First-principles data

compound; space group; system; experiment; method; theoretical VBM–CBM gap [eV]
ZnSe; No. 186; -; ZnSe (zincblende, F-43m): band gap = 2.82 eV (0 K); HSE06@PBE; 2.13
BaMnAu2; No. 123; biaxially strained by -1% in the (110) plane; -; PBEsol; 0.00
Bi2ScSbSe2Te4; -; nanosheet; -; HSE06; 1.32
cinnabar HgTe; -; -; HgTe (F-43m): band gap = 0.0 eV (300 K); r2SCAN; 0.97